DFT results

* bixbyite indium sesquioxide (Ia-3), tungsten-for-indium substitution paired with a carbon-for-oxygen substitution (W_In–C_O), defect charge +3, C1 point symmetry: r2SCAN meta-GGA C–O bond length at the defect 1.520 Å, net integrated spin magnetization 0 μ_B
* additional H atom in a-Ta36Si14N50, averaged over cells, 50% occupancy of the most stable site in equilibrium with ideal H2 gas: RPBE on rescaled r2SCAN geometries (remark: not checked against measurements; a cell of the glass isn't fully settled; a learned potential made the glass) common logarithm of the gas pressure p (bar) at 25 °C -0.6, common logarithm of the gas pressure p (bar) at 100 °C 0.9, common logarithm of the gas pressure p (bar) at 400 °C 3.7
* gas-phase silylation Co(acac)2 + SiH4 → Co(SiH3)(acac) + Hacac, Hacac: acetylacetone (enol), acac: acetylacetonate: ωB97M-V//ωB97X-D3(BJ) (remark: not checked against measurements) ΔHr(T = 298 K) 175.6 kJ mol⁻¹, ΔG of reaction at 100 °C and 1 bar 151.4 kJ mol⁻¹, ΔG of reaction at 200 °C and 1 bar 144.7 kJ mol⁻¹, ΔG of reaction at 300 °C and 1 bar 138.1 kJ mol⁻¹, ΔG of reaction at 400 °C and 1 bar 131.4 kJ mol⁻¹
* (0001) surface of β-Si3N4 with NH2 and NH coverages of 6.0 and 6.0 nm⁻², Ti atom (in C4H14N3Ti; bonded to 3 N, and to N of the surface) of the adsorbed product of the step N-Ti(NMe2)3* + NH3 → N-Ti(NH2)(NMe2)2* + HNMe2 (earlier: Ti(NMe2)4 binds at N-H and loses NMe2 as HNMe2), adsorption density 0.67 nm⁻²: HSE06 ΔSCF on r2SCAN+rVV10 geometries (remark: not checked against measurements; the product may have lower forms; less sure, as electrons probably drifted into a level that the hole pulls down; less sure for a transition metal in a compound) core-level Ti 2p3/2 binding-energy shift (relative to Ti bonded to 4 N in gaseous Ti(NMe2)4) -0.55 eV